Simulation summary

Q: What does HSE06 give for monoclinic As2SeS2 (space group No. 14)?
A: The calculated minimum vertical gap between the valence and conduction bands is 1.92 eV and the calculated band gap with SOC is 1.79 eV.
As measured, As2SeS2 (amorphous) has an optical gap of 1.79 eV (298 K, glass; edge at 15% transmission, 0.178 cm thick (absorption about 8 cm-1), optical transmission).

Q: What does HSE06 give for orthorhombic Gd3ScO6 (space group No. 36)?
A: The calculated minimum vertical gap between the valence and conduction bands is 5.23 eV.

Task: estimate the HSE06 result for triclinic C18H16Cl4N2O2 (space group No. 2).
Answer: calculated minimum vertical gap between the valence and conduction bands 2.58 eV and calculated band gap with SOC 2.51 eV

Q: What does HSE06 give for monoclinic C13H14ClN (space group No. 4)?
A: The calculated minimum vertical gap between the valence and conduction bands is 3.59 eV and the calculated band gap with SOC is 3.59 eV.

Q: What does r2SCAN+rVV10 give for monoclinic Ba2Sr3CaTe6 (space group No. 12)?
A: The calculated minimum vertical gap between the valence and conduction bands is 2.09 eV and the calculated band gap with SOC is 1.68 eV.

Q: What does HSE06 give for monoclinic Lu2Te4O11 (space group No. 15)?
A: The calculated minimum vertical gap between the valence and conduction bands is 4.69 eV, the calculated band gap with SOC is 4.58 eV and the calculated Eg^dir (with SOC) is 4.65 eV.

Task: estimate the HSE06 result for monoclinic FeP4 (space group No. 15).
Answer: calculated minimum vertical gap between the valence and conduction bands 2.18 eV and calculated band gap with SOC 1.91 eV
As measured, FeP4 (monoclinic, P21/c) has a band gap of 0.32 eV (300 K, thermal gap, twice the resistivity activation energy, resistivity vs temperature).

Q: What does HSE06 give for monoclinic Na3PdCr2Se6 (space group No. 12)?
A: The calculated minimum vertical gap between the valence and conduction bands is 0.84 eV.